First-principles data

4H-SiC, B–Al defect pair (B_{C}–Al_{Si}), 4H polytype, charge +4, C3v symmetry, local vibrational mode: the highest of 2, mostly of atoms other than the defect's B, 2-fold degenerate, in a phonon gap
functional: HSE06 at r2SCAN's lattice
remark: its lab check passed, but had no case like this
wave number within the harmonic approximation: 690 1/cm

monoclinic ZrO2, N–Ca defect pair (N_{O}–Ca_{Zr}), charge +1, at a 3-fold site of O, C1 symmetry, local vibrational mode: the only one, mainly a stretch of O-N
functional: PBEsol at r2SCAN's lattice
remark: its lab check passed, but had no case like this
wave number within the harmonic approximation: 1407 1/cm

zinc-blende Si0.5Ge0.5 (space group F-43m, #216), F–P defect pair (F_{i}–P_{Si}), an ordered alloy, charge 0, Cs symmetry, local vibrational mode: the 2nd highest of 7, mostly of atoms other than the defect's F and P
functional: DFT (r2SCAN)
wave number within the harmonic approximation: 423 1/cm
harmonic vibrational frequency (64-site supercell, single k-point): 429 1/cm

hexagonal La2O3 (space group P-3m1, #164), H–Y defect pair (H_{i}–Y_{La}), charge +1, C1 symmetry, local vibrational mode: the 2nd highest of 3, a bend or wag of H across its bond to O
functional: PBEsol at r2SCAN's lattice
wave number within the harmonic approximation: 1144 1/cm

α-cristobalite SiO2(101) with a single-silanol density of 4.9 nm⁻², band of the torsion of OH bonded to Si (mixed with the skeletal bend at B bonded to three O; one mode per cell) at the reacting site after the step B-O-H* + Hf(NMe2)4 → B-O-Hf(NMe2)3* + HNMe2 (earlier: BCl3 binds at O-H and loses Cl as HCl, then H2O replaces the grafted group's Cl with OH, releasing HCl (twice)), computational cell 1.6 nm² in area
functional: rev-vdW-DF2
remark: such values missed their lab check in r2SCAN+rVV10; the product may have lower forms; less sure, as it couples to atoms that were held
wave number (harmonic): 735 1/cm

InP, P–O defect pair (P_{In}–O_{P}), charge +1, C3v symmetry, local vibrational mode: the 3rd highest of 7 found about its light atoms
functional: RPBE at r2SCAN's lattice
remark: further local modes may be missing
harmonic vibrational frequency (64-site supercell, single k-point): 373 1/cm

β-Si3N4(0001) with 6.0 OH/nm² and 6.0 NH/nm², band of the O-H stretch of OH bonded to Si (one mode per cell) at the reacting site after the step O-H* + HfCl4 → O-HfCl3* + HCl, computational cell 1.5 nm² in area
functional: DFT (PBEsol)
remark: such values missed their lab check in r2SCAN+rVV10; the product may have lower forms
wave number (harmonic): 3704 1/cm

alpha-quartz GeO2, P–Hf defect pair (P_{Ge}–Hf_{Ge}), charge +1, C1 symmetry, local vibrational mode: the 3rd highest of 9, mainly a stretch of O-P
functional: RPBE at r2SCAN's lattice
remark: its lab check passed, but had no case like this
wave number within the harmonic approximation: 1007 1/cm